Simulation summary

With r²SCAN+rVV10//rev-vdW-DF2, we obtain for loss of a C atom from CNH* to the Mo(321) surface, leaving NH* + C* (remark: the same calculation in rev-vdW-DF2 missed its lab check) a forward barrier E_a,fwd, referenced to the adsorbed reactant of 0.80 eV. With r²SCAN+rVV10//rev-vdW-DF2, we obtain for Hf(NH2)Br* → Hf(NH2)* + Br* on Hf/N-terminated HfN(100) (remark: the same calculation in rev-vdW-DF2 missed its lab check; the program warned about an electronic state) a forward barrier E_a,fwd, referenced to the adsorbed reactant of 1.00 eV. Calculations on the reaction Ir(C2H4)(Cp)* → Ir(Cp)* + C2H4* on Al/Ir-terminated IrAl(110) with optB88-vdW//rev-vdW-DF2 (remark: the same calculation in rev-vdW-DF2 missed its lab check) yield a forward barrier E_a,fwd, referenced to the adsorbed reactant of 1.14 eV. Calculations on SiH3I(a) → SiH3(a) + I(a) on the Si-terminated (10-12) face of NbSi2 with RPBE//rev-vdW-DF2 (remark: it probably has a faster way to split; the reactant is unbound in this method, so this means little) yield a forward barrier E_a,fwd, referenced to the adsorbed reactant of 0.32 eV. Calculations on CH2CHCC* dissociation to CHCHCC* + H* at the (111) surface of copper with r²SCAN+rVV10//rev-vdW-DF2 (remark: the same calculation in rev-vdW-DF2 missed its lab check) yield a forward barrier E_a,fwd, referenced to the adsorbed reactant of 0.99 eV. With r²SCAN+rVV10//rev-vdW-DF2, we obtain for the reaction CH* → C* + H* on Pt(111) (remark: the same calculation in rev-vdW-DF2 missed its lab check) a forward barrier E_a,fwd, referenced to the adsorbed reactant of 1.10 eV. With r²SCAN+rVV10//rev-vdW-DF2, we obtain for CH3CHC* → CH2CHC* + H* on Ni/Si-terminated NiSi(111) (remark: the same calculation in rev-vdW-DF2 missed its lab check) a forward barrier E_a,fwd, referenced to the adsorbed reactant of 1.32 eV. With rev-vdW-DF2, we obtain for Zn(C2H5)2* → Zn(C2H5)* + C2H5* on Ir(111) (remark: this method missed its lab check; it probably has a faster way to split; further bonds break past the saddle) a forward barrier E_a,fwd, referenced to the adsorbed reactant of 0.03 eV and an E_TS − E(gas-phase reactant) of -1.84 eV. Calculations on the cleavage of adsorbed CH3CH2CH2 into adsorbed CH3CH2CH and one H adatom on the Si-terminated (021) face of TiSi2 in the C49 structure (lattice constants ordered a < c < b) with optB88-vdW//rev-vdW-DF2 (remark: the same calculation in rev-vdW-DF2 missed its lab check) yield a forward barrier E_a,fwd, referenced to the adsorbed reactant of 0.95 eV. With r²SCAN+rVV10//rev-vdW-DF2, we obtain for the elementary step cyclo[CH(SiH3)CHCHCHCH]_ads → cyclo[CH(SiH2)CHCHCHCH]_ads + H_ads at the Si-terminated Mo3Si(110) surface (remark: the same calculation in rev-vdW-DF2 missed its lab check; the top lies below the separated reactants or products) a forward barrier E_a,fwd, referenced to the adsorbed reactant of 0.14 eV and an E_TS − E(gas-phase reactant) of -2.02 eV. With optB88-vdW//rev-vdW-DF2, we obtain for the reaction Ti(N(CH3)2)3(Cp)* → Ti(CH3NCH2)(N(CH3)2)2(Cp)* + H* on Al-terminated γ-TiAl(110) (remark: the same calculation in rev-vdW-DF2 missed its lab check) a forward barrier E_a,fwd, referenced to the adsorbed reactant of 1.11 eV and an E_TS − E(gas-phase reactant) of -0.08 eV. Calculations on CH2NH* dissociation to CH2N* + H* at the (0001) surface of ruthenium with optB88-vdW//rev-vdW-DF2 (remark: the same calculation in rev-vdW-DF2 missed its lab check) yield a forward barrier E_a,fwd, referenced to the adsorbed reactant of 0.79 eV and an E_TS − E(gas-phase reactant) of -1.07 eV.